Task: estimate the r2SCAN+SOC result for ordered In<sub>0.125</sub>Ga<sub>0.875</sub>Se (P-42m) (remark: doubtful: it includes the strain energy of another functional's geometry).
Answer: energy of mixing from InSe and GaSe in the I4/mcm structure 25.01 meV/atom